Computed values

Crystal & Case & Functional & Remark & Result \\
\hline
Ga,Sc-codoped polar orthorhombic (Pca2_1) ZrO$_2$ with Ga on 3.12% and Sc on 3.12% of the cation sites and compensating vacancies on 1.56% of the O sites & σ = 0, single SQS configuration, Zr$_{30}$GaScO$_{63}$ & r2SCAN+rVV10 & - & mean Bader charge on Ga atoms 1.99 e; mean Bader charge on Zr atoms 2.69 e; mean Bader charge on Sc atoms 2.13 e; mean Bader charge on O atoms -1.34 e \\
hydroxylated m-HfO$_2$($\bar{1}$11) slab with 2.3 singly coordinated and 2.3 bridge-bonded OH groups per nm² of surface & Hf atom (in C5H6HfO; bonded to O and 5 C, and to 3 O of the surface) of the adsorbed product of the step (O)2Hf(C5H5)(NMe2)* + H2O → (O)2Hf(C5H5)(OH)* + HNMe2 (earlier: HfCp(NMe2)3 binds at O-H and loses NMe2 as HNMe2, then the grafted group loses NMe2 as HNMe2 to another O-H), adsorbed at a surface density of 0.76 × 10¹⁴ per cm² & PBEsol ΔSCF on r2SCAN+rVV10 geometries & its lab check passed, but had no case like this; the product may have lower forms; less sure for a transition metal in a compound & E$_B$(Hf 4f7/2) − E$_B$(substrate Hf 4f7/2) -0.13 eV \\
gaseous BCl2I & name: dichloroiodoborane & ωB97M-V//ωB97X-D3(BJ) & - & vertical IE 9.93 eV; ionization energy (adiabatic) 9.70 eV \\
aqueous cleavage of the Si-O bond of Si(CH3)-O at a corner of the cage Si4O6, whose other corners bear H (a cluster model of a low-k organosilicate) by acid hydrolysis with H3O⁺ & with 3 extra explicit water molecules and 1 M etchant, via an associative route other than the lowest route identified & r2SCAN-D4/SMD//B3LYP-D4 & this method missed its lab check; probably too high, as the hydronium must stay beside the bond & largest free energy barrier at 25 °C measured from the reactants or any preceding minimum 85.0 kJ mol⁻¹ \\
C2 adsorbed on Ru(0001) precovered with 13.8 O per nm² & 1.02 nm² cell & rev-vdW-DF2 & - & minimum adsorbate–surface C–Ru distance 2.00 Å; C–C bond length in the adsorbate 1.33 Å \\
the reaction W(CH3C(CH2)(CH3)N)((CH3)3CN)* → W((CH3)3CN)* + CH3C(CH2)(CH3)N* on Si-terminated tetragonal WSi2(112) & - & r2SCAN+rVV10//rev-vdW-DF2 & this method puts whole depositions too far uphill & ΔE$_{rxn}$ (species adsorbed separately) 0.21 eV \\
SiO$_2$ (amorphous) & one Xe atom, single-cell bottleneck in a ring containing 7 silicon and 7 oxygen atoms, center-to-nearest-atom distance 2.07 Å in the pristine glass, closest approach 2.79 Å between Xe and O, evaluated at the transition state & r2SCAN+rVV10 & a learned potential made the glass & atoms-in-molecules (AIM) charge on xenon 0.06 e; largest single-atom displacement of the glass network 0.73 Å; glass strain energy 1.19 eV \\
a-Ga$_2$O$_3$ & H atom (neighbours Ga at 1.64 Å (which has 3 O), Ga at 2.05 Å (3 O); nearest O at 2.56 and 2.73 Å) at an O vacancy holding one H (charge 0; as H on metal; the missing O was bonded to 3 Ga; nearest metals Ga at 1.8 Å, Ga at 2.2 Å, Ga at 2.2 Å, Ga at 3.0 Å and Ga at 3.2 Å) & LAK on r2SCAN geometries & a learned potential made the glass; this form is never the stable one in HSE06 & l = 0 component of the spin population in the atom's PAW augmentation sphere -0.006 electrons \\
(2×1) Si(100) with one hydrogen atom chemisorbed on each atom of the surface dimers & etch step (*O)(*Si)(*SiH)SiH + HCl(g) → (*O)(*SiH)SiHCl + *SiH (HCl breaking the Si-Si back bond; O inserted in one of its back bonds), 1.18 nm² surface cell & HSE06-D3(BJ)//r2SCAN+rVV10 with a ωB97M-V cluster correction & r2SCAN+rVV10 missed its lab check on barriers & E(TS) − E(adsorbed reactants) 1.56 eV; transition-state energy relative to the separated reactants 1.38 eV; reverse activation barrier 2.36 eV; effective activation energy E$_a$,eff (greatest rise from any state to any later state) 1.56 eV \\
5-atom niobium nucleus on the surface of monolayer MoS$_2$ & - & r2SCAN+rVV10 & this method missed its lab check; reactions weren't searched for, so a lower one may exist & energy of the configuration with broken surface bonds relative to the lowest-energy intact one -3.97 eV \\
reaction WF$_4$(g) → WF$_3$(g) + F(g) & - & CCSD(T)//ωB97X-D3(BJ) & not checked against measurements; a ground state's spin is unsure & ΔE$_{diss}$(0 K) 5.45 eV \\
the gas-phase reaction GeMe3(NiPr2) → GeHMe3 + iPrN=CMe2 & - & PBE0-D3(BJ) & not checked against measurements & ΔrH(298 K) 71.9 kJ mol⁻¹; reaction entropy at 298 K and 1 bar 192 J/(mol K) \\
AlCl$_2$(ads) → AlCl(ads) + Cl(ads) on the Ni(111) surface & - & harmonic transition-state theory on RPBE//rev-vdW-DF2 & - & decadic logarithm of the forward rate coefficient in s⁻¹ at 200 °C 10.6; decadic logarithm of the forward rate coefficient in s⁻¹ at 300 °C 10.9; decadic logarithm of the forward rate coefficient in s⁻¹ at 400 °C 11.1; base-10 logarithm of the per-site reverse rate constant in s⁻¹ at 300 °C and unit coverages 10.4 \\
gas-phase dissociative electron attachment e⁻ + SbHMe → SbMe + H⁻ & - & CCSD(T)//ωB97X-D3(BJ) & not checked against measurements & thermochemical threshold at 0 K 1.86 eV \\
NH$_3$-mediated Si–O bond scission in the SiO$_2$ model cluster Si(OSiH$_3$)(OH)$_2$-OSiH$_3$ in water & 3 additional explicit H₂O, etchant at 1 mol L⁻¹, associative reaction path & ωB97M-V/C-PCM//B3LYP-D4 & this method missed its lab check & ΔG(INT3, adduct) vs. separated reactants at 25 °C 103.2 kJ mol⁻¹; G$_{rel}$ of the 4th TS (Si–O bond-breaking step, 25 °C, separated reactants as reference) 114.2 kJ mol⁻¹; ΔG$_{PC}$ relative to isolated reactants (T = 25 °C) 62.0 kJ mol⁻¹ \\
Rh (fcc) sigma-3 (111)[1$\bar{1}$0] symmetric tilt grain boundary containing Cu & Γ = 1/0.75 atoms/nm² & DFT (PBEsol) & the same calculation in r2SCAN missed its lab check & lowest segregation energy, referenced to a substitutional site in bulk Rh (negative values favour segregation) -0.11 eV \\